Simulation summary

In₂B₂N₂SbAs (Cm) by DFT-HSE06 → calculated band gap 0.00 eV
MgCdZnS₃ (Imm2) by DFT-HSE06 → calculated band gap 3.09 eV